DFT results

[r²SCAN] Si: the Si(001) surface with 3 N and 2 O added, structure 121ef4: E − E_initial = -0.24 eV